Computed values

transition-state theory on rev-vdW-DF2//r2SCAN+rVV10 run on amorphous SiO2 with 4.1 OH per nm², (tert-butyl)phosphine adsorbed, 1.45 nm² cell (remark: not checked against measurements; one patch of a glass that a learned potential made; the slab has a lower form) finished: Arrhenius activation energy for molecular desorption (250 °C) = 0.69 eV, log10 k_des (k_des in s⁻¹) for desorption of the intact molecule at 150 °C = 8.5, log10 k_des (k_des in s⁻¹) for desorption of the intact molecule at 250 °C = 10.0, log10 k_des (k_des in s⁻¹) for desorption of the intact molecule at 350 °C = 11.1, log10 k_des (k_des in s⁻¹) for desorption of the intact molecule at 450 °C = 11.8
PBE0-D3(BJ)/SMD//B3LYP-D4 run on the aqueous cleavage of the Si-O bond of Si(OSiH3)3-OH (a cluster model of SiO2) by OH⁻, 3 further explicit waters, etchant at 1 mol/L, associative path (remark: this method missed its lab check) finished: ΔG of the reactant complex vs. separated reactants (25 °C) = -22.9 kJ mol⁻¹, ΔG_TS1 vs. isolated reactants (Si–O bond making plus 2 H transfers, T = 25 °C) = 52.1 kJ mol⁻¹, Gibbs free energy of the intermediate (adduct) relative to the separated reactants at 25 °C = 5.4 kJ mol⁻¹, relative Gibbs energy of TS2 at 25 °C (Si-O cleavage and 2 H transfers, separated reactants set to zero) = 51.6 kJ mol⁻¹, ΔG of the product complex vs. separated reactants (25 °C) = -24.3 kJ mol⁻¹
r2SCAN + a Boltzmann size-effect model run on L12 LuGa3, (001) single crystal, transport along [100], fully diffuse surface scattering (p = 0) (remark: not checked against measurements; its bulk resistivity comes from a calculation that missed its lab check) finished: resistivity at 295 K for a film thickness of 5 nm = 21.2 uOhm cm, resistivity at 295 K for a film thickness of 10 nm = 17.0 uOhm cm, resistivity at 295 K for a film thickness of 20 nm = 14.7 uOhm cm
r²SCAN run on amorphous InGaZnO4 generated with a cooling rate of 3 K/ps, O atom (bonded to 1 In and 3 Zn; 3.92 Å from the defect) at an O vacancy (charge +2; the missing O was bonded to 3 In and 1 Zn; nearest metals In at 2.2 Å, In at 2.3 Å, In at 2.6 Å, Zn at 2.7 Å and Ga at 3.1 Å) (remark: such values missed their lab check; a learned potential made the glass) finished: electric quadrupole coupling constant C_Q of the O-17 nucleus = -1.99 MHz, ηQ = 0.39